Simulation summary

Calculations on a Ga atom (neighbours O at 1.80, 1.85 and 1.86 Å; H at 1.58 Å; nearest metal Zn at 2.98 Å; 1.58 Å from the defect) at an O vacancy with one H 2.4 Å away (charge -1; as H on metal; the missing O was bonded to 3 Ga; the metals nearest to the vacant site are Ga at 1.4 Å, Zn at 2.0 Å, Ga at 2.3 Å, Zn at 3.0 Å and Ga at 3.2 Å) in amorphous indium gallium zinc oxide with an atomic ratio of In:Ga:Zn = 1:2:1 with r2SCAN ΔSCF (remark: not checked against measurements; a learned potential made the glass; metals trap two of the electrons, and in HSE06 such forms are almost never as stable as charge +1; without the cell's charged background, about 0.2 eV higher per unit of positive charge) yield a ΔBE(Ga 2p) relative to the Ga mean in the defect-free film of -0.21 eV. With r2SCAN ΔSCF, we obtain for the Ga–Nb complex ($\mathrm{Ga_{Zr}}$–$\mathrm{Nb_{Zr}}$) in m-ZrO$_2$ (charge 0, atom: Ga with 6 O at 1.92 to 2.21 Å, part of the defect) (remark: such values missed their lab check, which had only other elements) a Ga 2p core-level binding energy shift relative to substitutional Ga on the Zr site in charge state -1 of 0.13 eV, an initial-state term of ΔE$_B$(Ga 2p) (reference: Ga on the Zr site, defect charge -1) of 0.13 eV and a final-state contribution to the Ga 2p core-level shift relative to Ga on the Zr site in charge state -1 of 0.00 eV. With LAK ΔSCF on r2SCAN geometries, we obtain for a Ga atom (with a share of the trapped electrons; neighbours O at 1.84, 1.88 and 1.95 Å; nearest metal Ga at 2.42 Å; 2.97 Å from the defect) at interstitial H (charge -1; as a hydroxyl; nearest metals Ga at 2.4 Å, Ga at 2.5 Å, Ga at 2.8 Å, Ga at 3.0 Å and Ga at 3.0 Å) in amorphous Ga$_2$O$_3$ (a-Ga$_2$O$_3$) (remark: not checked against measurements; a learned potential made the glass; metals trap two of the electrons; includes a lasting rearrangement of the glass; without the cell's charged background, about 0.2 eV higher per unit of positive charge) a ΔBE(Ga 2p) relative to the Ga mean in the defect-free film of -0.07 eV. Calculations on a metal with a share of the trapped electrons at an O vacancy holding one H (charge -1; with two electrons trapped on metals) in amorphous In-Ga-Zn oxide (In:Ga:Zn = 3:1:1) with HSE06 ΔSCF on r2SCAN geometries (remark: not checked against measurements; a learned potential made the glass; without the cell's charged background, about 0.2 eV higher per unit of positive charge; most sites may ionize in a larger cell; some sites aren't minima in HSE06; some sites include a lasting rearrangement of the glass; most sites are probably less stable than at charge +1) yield a Ga 2p BE shift vs. the defect-free film's Ga mean (average of 14 Ga sites) of -0.48 eV, a min. ΔBE(Ga 2p) (14 Ga sites, vs. mean Ga BE of the defect-free film) of -1.00 eV and a Ga 2p core-level binding energy shift relative to the Ga average in the defect-free film (maximum over 14 sites where the atom is Ga) of 0.13 eV. Calculations on a Ga atom (neighbours O at 1.80, 1.83 and 1.91 Å; H at 1.68 Å; nearest metal Ga at 2.71 Å; 1.68 Å from the defect) at an O vacancy holding one H (charge +1; as H on metal; the missing O was bonded to 3 Ga; nearest metals Ga at 1.6 Å, Ga at 2.2 Å, Ga at 2.7 Å, Zn at 3.2 Å and Ga at 3.5 Å) in Ga-Zn-O in the amorphous phase (Ga:Zn at. ratio 2:1) with r2SCAN ΔSCF (remark: not checked against measurements; a learned potential made the glass; without the cell's charged background, about 0.2 eV higher per unit of positive charge) yield a ΔBE(Ga 2p) relative to the Ga mean in the defect-free film of 0.36 eV. Calculations on a Ga atom (with a share of the trapped electrons; neighbours O at 1.86, 1.93 and 1.94 Å; nearest metal Ga at 2.49 Å; 3.1 Å from the defect) at interstitial H (charge -1; as a hydroxyl; nearest metals In at 2.3 Å, Ga at 2.5 Å, Ga at 2.6 Å, Ga at 2.7 Å and Zn at 3.0 Å) in amorphous In-Ga-Zn oxide (In:Ga:Zn = 2:3:1) with r2SCAN ΔSCF (remark: not checked against measurements; a learned potential made the glass; metals trap two of the electrons, and in HSE06 such forms are almost never as stable as charge +1; includes a lasting rearrangement of the glass; without the cell's charged background, about 0.2 eV higher per unit of positive charge) yield a ΔBE(Ga 2p) relative to the Ga mean in the defect-free film of -0.37 eV. Calculations on a Ga atom (with a share of the trapped electrons; neighbours O at 1.87, 1.99, 2.02 and 2.02 Å; nearest metal In at 2.96 Å; 1.79 Å from the defect) at an O vacancy (charge 0; the missing O was bonded to 3 In and 1 Ga; nearest metals Ga at 1.8 Å, In at 2.0 Å, In at 2.0 Å, In at 2.8 Å and In at 3.6 Å) in In-Ga-O in the amorphous phase (In:Ga at. ratio 1:2) with HSE06 ΔSCF on r2SCAN geometries (remark: not checked against measurements; a learned potential made the glass) yield a ΔBE(Ga 2p) relative to the Ga mean in the defect-free film of -0.04 eV. Calculations on a Ga atom (with a share of the trapped electrons; neighbours O at 1.83, 1.90 and 1.91 Å; nearest metal Ga at 2.48 Å; 1.43 Å from the defect) at an O vacancy (charge 0; the missing O was bonded to 3 Ga; nearest metals Ga at 1.4 Å, Ga at 1.7 Å, Ga at 2.4 Å, Zn at 3.4 Å and Zn at 3.7 Å) in Ga-Zn-O in the amorphous phase (Ga:Zn at. ratio 1:2) with HSE06 ΔSCF on r2SCAN geometries (remark: not checked against measurements; a learned potential made the glass; includes a lasting rearrangement of the glass) yield a ΔBE(Ga 2p) relative to the Ga mean in the defect-free film of -0.16 eV. With LAK ΔSCF on r2SCAN geometries, we obtain for a Ga atom (neighbours O at 1.82, 1.82, 1.89 and 1.89 Å; nearest metal In at 3.14 Å; 2.32 Å from the defect) at interstitial H (charge +1; as a hydroxyl; nearest metals Ga at 2.3 Å, In at 2.4 Å, Ga at 2.6 Å, In at 3.0 Å and In at 3.4 Å) in In-Ga-O in the amorphous phase (In:Ga at. ratio 2:1) (remark: not checked against measurements; a learned potential made the glass; without the cell's charged background, about 0.2 eV higher per unit of positive charge) a ΔBE(Ga 2p) relative to the Ga mean in the defect-free film of 0.12 eV. With r2SCAN ΔSCF, we obtain for a metal with a share of the trapped electrons at an O vacancy holding one H (charge -1; with two electrons trapped on metals) in amorphous InGaZnO4 (cooled at 270 K/ps) (remark: not checked against measurements; a learned potential made the glass; without the cell's charged background, about 0.2 eV higher per unit of positive charge; most sites may ionize in a larger cell; some sites include a lasting rearrangement of the glass; most sites are probably less stable than at charge +1) a Ga 2p BE shift vs. the defect-free film's Ga mean (average of 7 Ga sites) of -0.74 eV, a min. ΔBE(Ga 2p) (7 Ga sites, vs. mean Ga BE of the defect-free film) of -1.40 eV and a Ga 2p core-level binding energy shift relative to the Ga average in the defect-free film (maximum over 7 sites where the atom is Ga) of -0.25 eV. With HSE06 ΔSCF, we obtain for a Ga atom (bonded to 3 N at 1.86 to 1.87 Å; 2.4 Å from the defect's centre; 0.8 Å into the Al0.25Ga0.75N from the interface at the N face (000-1) of GaN) at an N vacancy (charge +3; 1.6 Å into the Al0.25Ga0.75N from the interface at the N face (000-1) of GaN) in a stack of pseudomorphic Al0.25Ga0.75N on GaN(0001) (remark: atoms' shifts narrowly missed their lab check; one small model of the interface; the alloy is an ordered stand-in) a Ga 2p core-level shift relative to the same atom in the defect-free structure of 1.93 eV. With r2SCAN ΔSCF on HSE06 geometries, we obtain for a Ga atom (bonded to 3 O at 1.80 to 1.95 Å and 1 N at 1.92 Å; bonded to the added N; 1.9 Å into the amorphous InGa3Zn2O8 from the interface) at an O vacancy with 2 N in place of 2 O beside it (charge +6; 0.5 Å into the amorphous InGa3Zn2O8 from the interface) in a stack of amorphous InGa$_3$Zn$_2$O$_8$ with an amorphous HfO$_2$ overlayer (remark: atoms' shifts narrowly missed their lab check; one small model of the interface; includes a wider rearrangement of the stack; an unsure alignment; atoms move off their sites; the defect has rebonded away from its first site) a Ga 2p core-level shift relative to the same atom in the defect-free structure of 1.24 eV. Calculations on a Ga atom (with a share of the trapped electrons; neighbours O at 1.85, 1.90 and 1.92 Å; nearest metal Ga at 3.06 Å; 1.7 Å from the defect) at an O vacancy (charge 0; the missing O was bonded to 2 In and 2 Ga; nearest metals Ga at 1.7 Å, In at 2.3 Å, Ga at 2.4 Å, In at 2.5 Å and Ga at 3.5 Å) in In-Ga-O in the amorphous phase (In:Ga at. ratio 3:1) with LAK ΔSCF on r2SCAN geometries (remark: not checked against measurements; a learned potential made the glass; the structure isn't a minimum in HSE06; it may ionize in a larger cell) yield a ΔBE(Ga 2p) relative to the Ga mean in the defect-free film of -1.33 eV. Calculations on Ga on As's site next to Te on As's site in zinc-blende GaAs (F-43m) (charge -1, atom: Ga with 4 Ga at 2.35 to 2.36 Å, part of the defect) with r2SCAN ΔSCF (remark: such values missed their lab check, which had only other elements; one k-point can split like atoms by about 0.3 eV) yield a Ga 2p core-level shift (CLS) referenced to the ideal bulk crystal of -1.99 eV, a Ga 2p BE shift due to initial-state effects, relative to the perfect lattice of -1.60 eV and a screening contribution to the Ga 2p binding-energy shift with respect to the pristine crystal of -0.39 eV. With HSE06 ΔSCF, we obtain for a Ga atom (bonded to 3 O at 1.81 to 1.84 Å and 1 N at 1.91 Å; bonded to the added N; 4.9 Å into the amorphous InGaZn4O7 from the interface) at N on O's site with added H (charge 0; 6.8 Å into the amorphous InGaZn4O7 from the interface) in a stack of amorphous InGaZn$_4$O$_7$ with an amorphous HfO$_2$ overlayer (remark: atoms' shifts narrowly missed their lab check; one small model of the interface) a Ga 2p core-level shift relative to the same atom in the defect-free structure of -0.12 eV. With r2SCAN ΔSCF, we obtain for a Ga atom (neighbours O at 1.86, 1.92, 1.93 and 2.15 Å; H at 1.54 Å; nearest metal Ga at 3.04 Å; 1.54 Å from the defect) at interstitial H (charge -1; as H on metal; nearest metals Ga at 1.5 Å, Ga at 2.3 Å, Ga at 2.9 Å, Ga at 3.3 Å and In at 3.4 Å) in In-Ga-O in the amorphous phase (In:Ga at. ratio 1:5) (remark: not checked against measurements; a learned potential made the glass; usually not the lowest form at this charge; without the cell's charged background, about 0.2 eV higher per unit of positive charge) a ΔBE(Ga 2p) relative to the Ga mean in the defect-free film of -0.45 eV. With LAK ΔSCF on r2SCAN geometries, we obtain for a Ga atom (neighbours O at 1.86, 1.91, 1.98 and 2.13 Å; H at 1.66 Å; nearest metal Zn at 3.15 Å; 1.66 Å from the defect) at an O vacancy holding two H (charge 0; as two H on metals; the missing O was bonded to 2 In, 1 Ga and 1 Zn; nearest metals In at 2.0 Å, In at 2.2 Å, Ga at 2.3 Å, Zn at 2.8 Å and Ga at 3.3 Å) in amorphous indium gallium zinc oxide with an atomic ratio of In:Ga:Zn = 3:1:2 (remark: not checked against measurements; a learned potential made the glass; includes a lasting rearrangement of the glass) a ΔBE(Ga 2p) relative to the Ga mean in the defect-free film of 0.04 eV. Calculations on a Ga atom (neighbours O at 1.79, 1.81, 1.84 and 1.88 Å; nearest metal Ga at 2.71 Å) in Ga-Zn-O in the amorphous phase (Ga:Zn at. ratio 5:1) (defect-free, quenched sample 8) with LAK ΔSCF on r2SCAN geometries (remark: not checked against measurements; a learned potential made the glass) yield a ΔBE(Ga 2p) relative to the Ga mean in the defect-free film of -0.37 eV. Calculations on a Ga atom (neighbours O at 1.91, 1.91, 1.99, 2.06 and 2.12 Å; H at 1.88 Å; nearest metal Zn at 2.86 Å; 1.88 Å from the defect) at interstitial H (charge -1; as H on metal; nearest metals In at 1.9 Å, Ga at 1.9 Å, Zn at 2.0 Å, Ga at 3.1 Å and Ga at 3.3 Å) in amorphous indium gallium zinc oxide with an atomic ratio of In:Ga:Zn = 1:3:2 with LAK ΔSCF on r2SCAN geometries (remark: not checked against measurements; a learned potential made the glass; usually not the lowest form at this charge; without the cell's charged background, about 0.2 eV higher per unit of positive charge) yield a ΔBE(Ga 2p) relative to the Ga mean in the defect-free film of -0.23 eV. Calculations on a Ga atom (with a share of the trapped electrons; neighbours O at 1.89, 1.90 and 1.93 Å; nearest metal Zn at 2.53 Å; 1.65 Å from the defect) at an O vacancy (charge 0; the missing O was bonded to 1 In, 1 Ga and 1 Zn; nearest metals Zn at 1.5 Å, Ga at 1.7 Å, In at 2.5 Å, In at 3.1 Å and Ga at 3.4 Å) in amorphous indium gallium zinc oxide with an atomic ratio of In:Ga:Zn = 3:2:1 with HSE06 ΔSCF on r2SCAN geometries (remark: not checked against measurements; a learned potential made the glass) yield a ΔBE(Ga 2p) relative to the Ga mean in the defect-free film of -0.56 eV. Calculations on a Ga atom (bonded to 4 O at 1.82 to 1.90 Å; 3.4 Å from the defect's centre; 1.2 Å into the amorphous InGaZnO4 from the interface) at an O vacancy with added H (charge +3; 0.4 Å into the amorphous InGaZnO4 from the interface) in a stack of amorphous InGaZnO$_4$ with an amorphous Al$_2$O$_3$ overlayer with HSE06 ΔSCF (remark: atoms' shifts narrowly missed their lab check; one small model of the interface; includes a wider rearrangement of the stack; an unsure alignment; atoms move off their sites; the passivant doesn't stay bonded at the defect) yield a Ga 2p core-level shift relative to the same atom in the defect-free structure of 0.78 eV. Calculations on a metal with a share of the trapped electrons at an O vacancy (charge 0) in amorphous In-Ga-Zn oxide (In:Ga:Zn = 1:4:1) with r2SCAN ΔSCF (remark: not checked against measurements; a learned potential made the glass; some sites include a lasting rearrangement of the glass) yield a Ga 2p BE shift vs. the defect-free film's Ga mean (average of 44 Ga sites) of -0.36 eV, a min. ΔBE(Ga 2p) (44 Ga sites, vs. mean Ga BE of the defect-free film) of -0.94 eV, a Ga 2p core-level binding energy shift relative to the Ga average in the defect-free film (maximum over 44 sites where the atom is Ga) of 0.15 eV, a dispersion (1 s.d.) of gallium 2p core-level shifts among the 44 such sites occupied by gallium of 0.26 eV, a Ga 2p core-level shift (CLS) averaged over the 34 sites with 3 O as bonded neighbours and referenced to the mean Ga binding energy in the defect-free film of -0.33 eV and a Ga 2p core-level shift (CLS) averaged over the 10 sites with 4 O as bonded neighbours and referenced to the mean Ga binding energy in the defect-free film of -0.45 eV. With HSE06 ΔSCF, we obtain for a Ga atom (bonded to 1 O at 1.93 Å and 3 N at 1.93 to 1.95 Å; bonded to the added O; 1.6 Å into the GaN from the interface at the N face (000-1) of GaN) at an N dangling bond (backed by three Ga) with O in place of the N (charge 0; 1.2 Å into the GaN from the interface at the N face (000-1) of GaN) in a stack of Al$_2$O$_3$/GaN(0001) (remark: atoms' shifts narrowly missed their lab check; one small model of the interface; the glass has partly ordered) a Ga 2p core-level shift relative to the same atom in the defect-free structure of 0.18 eV. With LAK ΔSCF on r2SCAN geometries, we obtain for a Ga atom (neighbours O at 1.80, 1.82, 1.84 and 1.94 Å; nearest metal In at 3.01 Å; 2.23 Å from the defect) at an O vacancy (charge +2; the missing O was bonded to 3 In and 1 Ga; nearest metals Ga at 2.2 Å, In at 2.3 Å, In at 2.8 Å and Ga at 3.9 Å) in amorphous indium gallium zinc oxide with an atomic ratio of In:Ga:Zn = 10:1:1 (remark: not checked against measurements; a learned potential made the glass; includes a lasting rearrangement of the glass; without the cell's charged background, about 0.2 eV higher per unit of positive charge) a ΔBE(Ga 2p) relative to the Ga mean in the defect-free film of 0.37 eV.